DFT results

According to r2SCAN meta-GGA, ordered Si₀.₅Ge₀.₅ (space group I4̄) (lattice fixed to that of SiSn) has a C44 of 45.39 GPa, a Hill-averaged Poisson ratio of -0.086, a longitudinal sound velocity vl (polycrystalline) of 5.024 km/s, a polycrystalline transverse sound velocity of 3.691 km/s and an elastic Debye temperature θD of 395.6 K. At the MACE-MPA-0 (machine-learned potential) level, Fe2Ni9As (space group P4/mmm) shows a C44 of 98.80 GPa, a Hill-averaged Poisson ratio of 0.318, a longitudinal sound velocity vl (polycrystalline) of 5.977 km/s, a polycrystalline transverse sound velocity of 3.086 km/s and an elastic Debye temperature θD of 458.3 K. According to PET-MAD-S 1.6 (machine-learned potential), Zr₇C₃N₄ (space group R3̄m) has a C44 of 167.1 GPa, a Hill-averaged Poisson ratio of 0.220, a longitudinal sound velocity vl (polycrystalline) of 7.748 km/s, a polycrystalline transverse sound velocity of 4.644 km/s and an elastic Debye temperature θD of 657.6 K. At the GFN1-xTB (tight binding) level, NiCu6 (space group R-3) shows a C44 of 17.51 GPa, a Hill-averaged Poisson ratio of 0.379, a longitudinal sound velocity vl (polycrystalline) of 3.631 km/s, a polycrystalline transverse sound velocity of 1.603 km/s and an elastic Debye temperature θD of 225.7 K. According to r2SCAN meta-GGA, LiHfRhGe (space group F4̄3m) has a C44 of 103.6 GPa, a Hill-averaged Poisson ratio of 0.301, a longitudinal sound velocity vl (polycrystalline) of 4.944 km/s, a polycrystalline transverse sound velocity of 2.635 km/s and an elastic Debye temperature θD of 356.1 K. At the MACE-MPA-0 (machine-learned potential) level, CaPb₂ (space group R3̄m) shows a C44 of 19.92 GPa, a Hill-averaged Poisson ratio of 0.278, a longitudinal sound velocity vl (polycrystalline) of 2.587 km/s, a polycrystalline transverse sound velocity of 1.434 km/s and an elastic Debye temperature θD of 145.2 K. According to MACE-MPA-0 (machine-learned potential), SrTaSbO₆ (space group P312) has a C44 of 30.21 GPa, a Hill-averaged Poisson ratio of 0.285, a longitudinal sound velocity vl (polycrystalline) of 4.794 km/s, a polycrystalline transverse sound velocity of 2.631 km/s and an elastic Debye temperature θD of 353.4 K. At the Stillinger-Weber (force field) level, CdHgZn₂S₄ (space group I4̄2m) shows a C44 of 25.96 GPa, a Hill-averaged Poisson ratio of 0.338, a longitudinal sound velocity vl (polycrystalline) of 4.587 km/s, a polycrystalline transverse sound velocity of 2.270 km/s and an elastic Debye temperature θD of 269.8 K. At the GGA-PBEsol level, NbPt3 (space group Pm-3m) (on the lattice of NbIr3) shows a C44 of 132.2 GPa, a Hill-averaged Poisson ratio of 0.356, a longitudinal sound velocity vl (polycrystalline) of 5.163 km/s, a polycrystalline transverse sound velocity of 2.441 km/s and an elastic Debye temperature θD of 334.4 K. According to PET-OMat-S (machine-learned potential), Ti₂TaVN₂ (space group P4mm) has a C44 of 84.24 GPa, a Hill-averaged Poisson ratio of 0.308, a longitudinal sound velocity vl (polycrystalline) of 6.348 km/s, a polycrystalline transverse sound velocity of 3.340 km/s and an elastic Debye temperature θD of 484.4 K. At the MACE-MPA-0 (machine-learned potential) level, L10 manganese aluminum (remark: doubtful: it relaxed to a cell whose proportions differ from the given one's by over 8%) shows a C44 of 122.1 GPa, a Hill-averaged Poisson ratio of 0.268, a longitudinal sound velocity vl (polycrystalline) of 7.045 km/s, a polycrystalline transverse sound velocity of 3.963 km/s and an elastic Debye temperature θD of 553.5 K. According to MEAM (force field), Fe₄Co₅ (space group I4/mmm) has a C44 of 154.0 GPa, a Hill-averaged Poisson ratio of 0.328, a longitudinal sound velocity vl (polycrystalline) of 6.165 km/s, a polycrystalline transverse sound velocity of 3.123 km/s and an elastic Debye temperature θD of 461.8 K. At the PET-OMat-S+D3(BJ) (machine-learned potential) level, CdGa₂PbAs₄ (space group I4̄2m) shows a C44 of 33.38 GPa, a Hill-averaged Poisson ratio of 0.306, a longitudinal sound velocity vl (polycrystalline) of 3.814 km/s, a polycrystalline transverse sound velocity of 2.015 km/s and an elastic Debye temperature θD of 225.7 K. According to PET-OMat-S (machine-learned potential), YCu₂Al₃ (space group P6/mmm) has a C44 of 74.27 GPa, a Hill-averaged Poisson ratio of 0.223, a longitudinal sound velocity vl (polycrystalline) of 6.050 km/s, a polycrystalline transverse sound velocity of 3.610 km/s and an elastic Debye temperature θD of 464.8 K. According to GGA-PBEsol, VNi₇ (space group P6̄m2) has a C44 of 71.10 GPa, a Hill-averaged Poisson ratio of 0.329, a longitudinal sound velocity vl (polycrystalline) of 6.301 km/s, a polycrystalline transverse sound velocity of 3.180 km/s and an elastic Debye temperature θD of 484.0 K. According to SevenNet-0 (machine-learned potential), CoPt2Pd3 (space group R32) has a C44 of 43.56 GPa, a Hill-averaged Poisson ratio of 0.378, a longitudinal sound velocity vl (polycrystalline) of 4.179 km/s, a polycrystalline transverse sound velocity of 1.852 km/s and an elastic Debye temperature θD of 252.8 K. According to PET-OMat-S (machine-learned potential), CoAuCu₂In₈ (space group I4/mmm) has a C44 of 23.85 GPa, a Hill-averaged Poisson ratio of 0.325, a longitudinal sound velocity vl (polycrystalline) of 3.308 km/s, a polycrystalline transverse sound velocity of 1.684 km/s and an elastic Debye temperature θD of 200.8 K. According to HSE03, Sc₄Ag₂CuAl (space group R3̄m) (remark: doubtful: differences from other cells or methods may come from unequal k-meshes, smearings or other settings) has a C44 of 36.93 GPa. Experimentally, HgS (cinnabar, P3121) has a longitudinal speed of sound of 2.4 km/s and a transverse speed of sound of 1.27 km/s. Experimentally, HgS (phase not stated) has a Debye temperature of 152 K (calorimetric, extrapolated to 0 K). According to Stillinger-Weber (force field), wurtzite mercuric sulfide has a C44 of 21.88 GPa, a Hill-averaged Poisson ratio of 0.342, a longitudinal sound velocity vl (polycrystalline) of 3.623 km/s, a polycrystalline transverse sound velocity of 1.775 km/s and an elastic Debye temperature θD of 202.7 K. According to Stillinger-Weber (force field), ordered Cd₀.₂₅Zn₀.₇₅S (space group P4̄m2) has a C44 of 26.03 GPa, a Hill-averaged Poisson ratio of 0.337, a longitudinal sound velocity vl (polycrystalline) of 5.095 km/s, a polycrystalline transverse sound velocity of 2.526 km/s and an elastic Debye temperature θD of 306.2 K. At the DFT-LDA level, zinc-blende magnesium telluride shows a C44 of 15.82 GPa, a Hill-averaged Poisson ratio of 0.367, a longitudinal sound velocity vl (polycrystalline) of 3.732 km/s, a polycrystalline transverse sound velocity of 1.712 km/s and an elastic Debye temperature θD of 180.0 K. At the GGA-PBEsol level, NpB₆ (neptunium hexaboride) (space group P4/mmm) shows a C44 of 54.64 GPa, a maximum atom-resolved spin moment of 3.606 μ_B, a Hill-averaged Poisson ratio of 0.265, a longitudinal sound velocity vl (polycrystalline) of 6.491 km/s, a polycrystalline transverse sound velocity of 3.669 km/s and an elastic Debye temperature θD of 573.2 K. According to MACE-MPA-0 (machine-learned potential), PdV₇Ge₄ (space group P3̄m1) has a C44 of 47.05 GPa, a Hill-averaged Poisson ratio of 0.378, a longitudinal sound velocity vl (polycrystalline) of 5.393 km/s, a polycrystalline transverse sound velocity of 2.387 km/s and an elastic Debye temperature θD of 334.7 K. At the PET-OMat-S (machine-learned potential) level, Hf₅S₄ (space group I4/m) shows a C44 of 66.02 GPa, a Hill-averaged Poisson ratio of 0.271, a longitudinal sound velocity vl (polycrystalline) of 4.254 km/s, a polycrystalline transverse sound velocity of 2.383 km/s and an elastic Debye temperature θD of 293.8 K. According to HSE06 hybrid DFT, SrBiFeSnO6 (space group R3) (on the lattice of SrBiFeTiO6) has a C44 of 80.63 GPa, a maximum atom-resolved spin moment of 4.164 μ_B, a Hill-averaged Poisson ratio of 0.309, a longitudinal sound velocity vl (polycrystalline) of 6.015 km/s, a polycrystalline transverse sound velocity of 3.163 km/s and an elastic Debye temperature θD of 455.6 K. At the GGA-PBEsol level, Co₄Pt₃ (space group I4/mmm) (remark: doubtful: the cell is unstable against strain in DFT) shows a C44 of 142.2 GPa, a Hill-averaged Poisson ratio of 0.300, a longitudinal sound velocity vl (polycrystalline) of 5.160 km/s, a polycrystalline transverse sound velocity of 2.757 km/s and an elastic Debye temperature θD of 394.4 K. According to MACE-MPA-0 (machine-learned potential), TiMoVO6 (space group P-31c) has a C44 of 79.02 GPa, a Hill-averaged Poisson ratio of 0.353, a longitudinal sound velocity vl (polycrystalline) of 7.429 km/s, a polycrystalline transverse sound velocity of 3.543 km/s and an elastic Debye temperature θD of 533.0 K. At the PET-OMAD-S (machine-learned potential) level, Al3SbAs2 (space group P-3m1) shows a C44 of 40.34 GPa, a Hill-averaged Poisson ratio of 0.292, a longitudinal sound velocity vl (polycrystalline) of 4.911 km/s, a polycrystalline transverse sound velocity of 2.663 km/s and an elastic Debye temperature θD of 328.0 K. According to PET-OMat-S (machine-learned potential), FeCo2Pd (space group P3m1) has a C44 of 27.24 GPa, a Hill-averaged Poisson ratio of 0.358, a longitudinal sound velocity vl (polycrystalline) of 4.652 km/s, a polycrystalline transverse sound velocity of 2.187 km/s and an elastic Debye temperature θD of 316.9 K. At the PET-OMat-S (machine-learned potential) level, TaNbW₂Co₈ (space group P3m1) shows a C44 of 75.89 GPa, a Hill-averaged Poisson ratio of 0.306, a longitudinal sound velocity vl (polycrystalline) of 5.327 km/s, a polycrystalline transverse sound velocity of 2.816 km/s and an elastic Debye temperature θD of 405.6 K. Measurements on C (diamond, 3-layer polytype, Fd-3m) find a Debye temperature of 1860 K (calorimetric, fitted where Cm = half of 3R). Measurements on C (diamond, Fd-3m) find a Poisson's ratio of 0.07 (CVD), a microindentation hardness of 8000 kgf/mm² (50 g load), a longitudinal speed of sound of 18299 m/s and a transverse speed of sound of 12.8 km/s. At the GFN1-xTB (tight binding) level, ST12 carbon shows a C44 of 509.7 GPa, a Hill-averaged Poisson ratio of 0.117, a calculated Vickers hardness (empirical relation) of 77.15 GPa, a longitudinal sound velocity vl (polycrystalline) of 17.90 km/s, a polycrystalline transverse sound velocity of 11.79 km/s and an elastic Debye temperature θD of 2187 K. According to PET-OMAD-S+D3(BJ) (machine-learned potential), In₂GaAlSb₄ (space group R3m) has a C44 of 19.31 GPa, a Hill-averaged Poisson ratio of 0.303, a calculated Vickers hardness (empirical relation) of 3.330 GPa, a longitudinal sound velocity vl (polycrystalline) of 3.754 km/s, a polycrystalline transverse sound velocity of 1.997 km/s and an elastic Debye temperature θD of 212.6 K.